DFT results

Hf2Zr2N3 (P-1), neutral N vacancy (next to 2 Hf and 4 Zr), 28-atom cell, from the pure elements by BEEF-vdW (remark: doubtful: it includes the strain energy of another functional's geometry) => ΔEf 3.4 eV
Ca2Ir3PdGe4 (P-4m2), neutral Pd-on-Ca antisite, 30-atom cell, from the pure elements by PET-MAD-S 1.6 (machine-learned potential) => ΔEf 2.8 eV
Ti2IrPtCu2Al2 (P-4m2, No. 115), neutral platinum monovacancy, pure-element reservoirs, 32-atom supercell by DFT-PBEsol => ΔEf 3.3 eV
MgPtAl (Pnma, No. 62), neutral magnesium monovacancy, pure-element reservoirs, 24-atom supercell by vdW-DF-cx (remark: doubtful: it includes the strain energy of another functional's geometry) => ΔEf 2.4 eV
BeCdHg6Se8 (P-42m, No. 111), neutral selenium monovacancy (next to 1 Cd and 3 Hg), pure-element reservoirs, 32-atom supercell by DFT-HSE06 (remark: doubtful: it includes the strain energy of another functional's geometry) => ΔEf 1.9 eV
Mg3Cd3Se4Te2 (P1, No. 1), neutral tellurium monovacancy (next to 2 Cd and 2 Mg), pure-element reservoirs, 24-atom supercell by r²SCAN+D4 (remark: doubtful: it includes the strain energy of another functional's geometry) => ΔEf 2.8 eV
Ti5Pt3 (Cmmm, No. 65), neutral titanium monovacancy (site 1 of 3), 32-atom supercell, Pt-rich conditions by DFT-HSE06 (remark: doubtful: it includes the strain energy of another functional's geometry) => ΔEf 1.3 eV
CsNiC2N2Cl (I4/mmm, No. 139), neutral interstitial nickel, pure-element reservoirs, 28-atom supercell by PET-OMat-S (machine-learned potential) => ΔEf 1.7 eV
AgPbSeF (P4/nmm, No. 129), neutral selenium monovacancy, pure-element reservoirs, 32-atom supercell by r²SCAN+SOC (remark: doubtful: it includes the strain energy of another functional's geometry) => ΔEf 2.1 eV
HfIr4Al3 (P4/mmm, No. 123), neutral iridium monovacancy, pure-element reservoirs, 32-atom supercell by SevenNet-0 (machine-learned potential) => ΔEf 1.3 eV
Pd2CuSn (P4/mmm, No. 123), neutral palladium monovacancy (next to 4 Cu, 4 Pd and 4 Sn), pure-element reservoirs, 32-atom supercell by DFT-HSE06 (remark: doubtful: it includes the strain energy of another functional's geometry) => ΔEf 1.6 eV
HfTa2Nb5N8 (P1, No. 1), neutral nitrogen monovacancy (site 2 of 8), pure-element reservoirs, 32-atom supercell by DFT-r2SCAN => ΔEf 3.0 eV
Ca6FeN5 (P6_3/mcm, No. 193), neutral copper in an interstitial position, pure-element reservoirs, 24-atom supercell by AM05 (remark: doubtful: it includes the strain energy of another functional's geometry) => ΔEf 1.7 eV
Ca6RuO8 (I4/mmm, No. 139), neutral oxygen monovacancy (5-fold site), pure-element reservoirs, 30-atom supercell by MACE-MPA-0 (machine-learned potential) => ΔEf 4.9 eV
Na3BS3 (sodium orthothioborate) (C2/c, No. 15), neutral fluorine in an interstitial position, pure-element reservoirs, 28-atom supercell by SevenNet-l3i5 (machine-learned potential) => ΔEf -2.5 eV
Sc4RhPd2Au (R-3m, No. 166), neutral palladium-on-gold antisite defect, pure-element reservoirs, 32-atom supercell by DFT-HSE06 (remark: doubtful: it includes the strain energy of another functional's geometry) => ΔEf -0.4 eV